HISS run on N_O + H near the interface of amorphous SiO2 on amorphous InGaZnO4, depth in a-InGaZnO4 = 1.3 Å, relative to interface 1 (remark: one site in one model; a metastable level in HSE06; the passivant doesn't stay bonded at the defect; includes a wider rearrangement of the stack; an unsure charge correction; its depth differs with its charge; the same calculation in HSE06 missed its lab check) finished: thermodynamic transition level ε(+3/+2) relative to the valence band maximum of amorphous InGaZnO4 = 1.86 eV
HISS run on O-deficient site (V_O) with added Se close to the a-Al2O3/a-InGaZnO4 interface, depth in a-InGaZnO4 = 0.2 Å, relative to interface 1 (remark: one site in one model; a metastable level in HSE06; the passivant doesn't stay bonded at the defect; includes a wider rearrangement of the stack; an unsure charge correction; its depth differs with its charge; the same calculation in HSE06 missed its lab check) finished: thermodynamic transition level ε(+6/+5) relative to the valence band maximum of amorphous InGaZnO4 = 1.68 eV
HSE06 run on Si_Hf point defect close to the interface of amorphous HfO2 on amorphous InGaZnO4, depth in a-HfO2 = 2.6 Å, relative to interface 1 (remark: one site in one model; a metastable level; includes a wider rearrangement of the stack; involves a charge at which the stack's own anions bond to each other; this method missed its lab check) finished: thermodynamic transition level ε(+2/+1) relative to the valence band maximum of amorphous InGaZnO4 = 2.53 eV